r2SCAN with independent particles and HSE06's gap, at 1064 nm predicts that monoclinic K1 O1 Rb2 S3 Ta1 (No. 8) (gap: HSE06, wavelength: 1064, thickness: 500) has a n at 1064 nm of 1.99 and a birefringence value (Δn) at λ = 1064 nm of 0.130.